Calculated properties

When Cl on O's site next to a vacancy of O in monoclinic ZrO2 [P21/c] (charge +2, spin 1/2, on the O site with 3 Zr at a mean 2.09 Å and the O site with 3 Zr at a mean 2.09 Å, about C1 symmetry, nucleus: Zr with 6 O at 2.05 to 2.27 Å, with the most spin) is calculated with DFT-HSE06 (remark: hardly checked against measurements for such a metal; much of the isotropic part may be the PAW potential's error; the isotropic part is numerically unsure by about 3 MHz; the orbital term is left out, and may be large; the isotropic part lacks core polarization), the smallest-magnitude principal value of the ⁹¹Zr hyperfine tensor is -13.6 MHz, the intermediate-magnitude principal value of the ⁹¹Zr hyperfine tensor is -21.0 MHz and the largest-magnitude principal value of the ⁹¹Zr hyperfine tensor is -55.3 MHz.